- Ga2Al2SbAs3 in Pm, #6: hybrid DFT (HSE06) (remark: doubtful: it includes the strain energy of another functional's geometry) mixing enthalpy with respect to R3m GaAlSb2 and R3m GaAlAs2 20.87 meV per atom